With RPBE//rev-vdW-DF2, we obtain for the reaction Ni(CH2CHCH2)2* → Ni(CH2CHCH2)(CH2CHCH)* + H* on Ni-terminated δ-Ni2Si(100) (axes b < a < c) precovered with 7.6 H per nm² (1.05 nm² surface supercell) (remark: the layer rearranges into a higher form than its reference, and a lower one may exist; it binds differently on the clean surface) an E$_{TS}$(covered) − E$_{TS}$(clean), both relative to the gas phase of 0.86 eV.